chromium germanide CrGe2 (P6222)
functional: SevenNet-l3i5 (machine-learned potential)
bulk modulus B: 130 GPa

barium magnesium rhodium nitride BaMgRh2N2 (P4/mmm)
functional: HSE
bulk modulus B: 98 GPa

strontium nickel tin nitride SrNiSnN (P4/nmm)
functional: SevenNet-0 (machine-learned potential)
bulk modulus B: 81 GPa

B4AsP3 (P-43m)
functional: DFT-LDA
bulk modulus B: 170 GPa